AlN, vacancy-Mg pair (VN–MgAl), charge -1, spin 1/2, about Cs symmetry, nucleus: Al with 3 N at 1.90 Å, with the most spin | r2SCAN on HSE06 geometries (remark: the sign means little, as η is near 1) | quadrupole coupling eQVzz/h of ²⁷Al: 2.73 MHz
amorphous ternary oxide containing gallium and zinc in a mole ratio of 5 to 1, O atom (neighbours Ga at 1.93 Å (which has 5 O), Ga at 1.94 Å (4 O), Ga at 1.97 Å (3 O), Zn at 2.25 Å (6 O); 2.79 Å from the defect) at an O vacancy holding one H (charge -1; as H on metal; the missing O was bonded to 3 Ga; nearest metals Ga at 1.6 Å, Ga at 1.7 Å, Ga at 2.1 Å, Ga at 3.2 Å and Ga at 3.6 Å) | HSE06 on r2SCAN geometries (remark: such values missed their lab check; a learned potential made the glass; metals trap two of the electrons) | quadrupole coupling C_Q of ¹⁷O: 2.14 MHz | field-gradient asymmetry η: 0.65
Si-H/NH-terminated β-Si₃N₄(0001) at 6.0 and 6.0 nm⁻² respectively, etch step (*N)2(*NH)SiH + HF(g) + H2O(g) → (*N)(*NH)SiHF + *NH + H2O(g) (HF breaking the Si-N back bond (to *N), with H2O as the proton's relay), 1.50 nm² surface cell | RPBE//r2SCAN+rVV10 (remark: r2SCAN+rVV10 missed its lab check on barriers; a better way to the gas may need less) | overall barrier (largest rise from any state to a later one, desorption included): 0.93 eV
thermal ALD of TiSi2 on Si-terminated C49-TiSi2(021) (axes a < c < b) from Ti(N(CH3)2)2Cl2, then SiH4, then H2, doses: 10 Pa for 2 s then 100 Pa for 10 s then 100 Pa for 10 s, with 5 s purges | a mean-field microkinetic model on RPBE//rev-vdW-DF2 (worse than guessing on published processes) (remark: this model missed its lab check; growth from the precursor alone may be false; the model has no sink for the precursor's carbon, so any that stays limits growth; some by-products' volatility is assumed; no growth of TiSi2; that may be false, as this functional puts deposition too far uphill) | net Si growth per cycle (100 °C): 0.00 atoms/nm² | net Ti growth per cycle (100 °C): 0.00 atoms/nm² | net Si growth per cycle (200 °C): 0.00 atoms/nm² | net Ti growth per cycle (200 °C): 0.00 atoms/nm² | net Si growth per cycle (300 °C): 0.017 atoms/nm² | net Ti growth per cycle (300 °C): 0.00 atoms/nm²
non-crystalline InGaZnO₄ carrying 6.9 OH per nm² of surface, surface O atom (bonded to H and Ga, and to Hf of the adsorbate; donating an H bond to O; 1.4 Å below the adsorbate-free surface's top heavy atom) beside the adsorbed product of the step O-Hf(NMe2)3* + H2O → O-Hf(NMe2)2(OH)* + HNMe2 (earlier: Hf(NMe2)4 binds at O-H and loses NMe2 as HNMe2), θ = 0.86 nm⁻² | PBEsol ΔSCF on r2SCAN+rVV10 geometries (remark: its lab check passed, but had no case like this; one small patch, and a learned potential made the glass; the surface is metastable, as it has a lower form; the product may have lower forms) | core-level O 1s binding energy (from the vacuum level of the adsorbate-free surface, calibrated to one measured line): 535.97 eV | core-level O 1s binding-energy shift (relative to the substrate's own line): 1.33 eV
ZnO, S-Cu pair (SO–CuZn), charge +1, spin 1, about Cs symmetry, nucleus: O with 1 Cu at 1.88 Å and 3 Zn at 1.98 to 2.02 Å, 1.88 Å from the atom with the most spin, mean of 2 alike | HSE | principal ¹⁷O hyperfine value (smallest in size): -1.10 MHz | principal ¹⁷O hyperfine value (middle in size): -9.24 MHz | principal ¹⁷O hyperfine value (largest in size): -32.9 MHz | core-polarization part of the isotropic ¹⁷O hyperfine coupling: 11.2 MHz
a single Os adatom on Ni(111) | transition-state theory on RPBE (remark: the same calculation in r2SCAN+rVV10 missed its lab check on barriers; only a scale, as the barrier is under 3 kT) | rate per path of hopping in the easiest direction (25 °C): 1.1e+11 s⁻¹ | rate per path of hopping in the easiest direction (100 °C): 1.9e+11 s⁻¹ | rate per path of hopping in the easiest direction (250 °C): 3.7e+11 s⁻¹ | rate per path of hopping in the easiest direction (400 °C): 5.3e+11 s⁻¹
gaseous CoCp(C2Me2), name: (2-butyne)(cyclopentadienyl)cobalt | G0W0@ωB97X-D3(BJ)//ωB97X-D3(BJ) (remark: not checked against measurements; a ground state's spin is unsure) | binding energy of occupied level 7 (counted from the highest, with levels of like energy grouped): 9.1 eV | binding energy of occupied level 8 (counted from the highest, with levels of like energy grouped): 9.6 eV | binding energy of occupied level 9 (counted from the highest, with levels of like energy grouped): 10.0 eV | binding energy of occupied level 10 (counted from the highest, with levels of like energy grouped): 10.0 eV | binding energy of occupied level 11 (counted from the highest, with levels of like energy grouped): 10.1 eV | binding energy of occupied level 12 (counted from the highest, with levels of like energy grouped): 10.4 eV
ordered In₀.₅Al₀.₅P in P4̄m2, Sn on the Al site (SnAl) | DD-RSH-CAM (remark: a lower state may be missing; a charge may not be stable; this method missed its lab check on levels) | emission width at 300 K (hole capture at charge 0): 0.33 eV
Sn-for-Co substitution at the Si-terminated CoSi₂(111) ∥ 2L graphene CSL interface, one solute atom per 1.10 nm², matched at 3:7 surface cells, rotated by 10.9°, graphene strained by 0.1% and 0.1% | r2SCAN+rVV10 (remark: not checked against measurements; an idealized interface, with no sites tried inside the graphene) | segregation energy from a substitutional site in bulk CoSi2 (negative if bound) (most stable site): -2.73 eV
aqueous cleavage of the Hf-O bond of Hf(OH)3-OTi(OH)3 (a cluster model of doped or mixed HfO2) by acid hydrolysis with H3O⁺, 3 additional explicit water molecules, 1 M etchant, hydrolysis | PBE0-D3(BJ)/SMD//B3LYP-D4 (remark: this method missed its lab check; includes the metal's uptake of water; the metal may hold too few waters; forms with a further bridge, which can be much lower, were left out) | Gibbs energy of the transition state relative to the separated reactants (Hf-O breaks, 25 °C): 12.1 kJ/mol
HfSiO4 in I41/amd, Pd on Si's site | DD-RSH-CAM | emission width at 300 K (hole capture at charge -2): 0.72 eV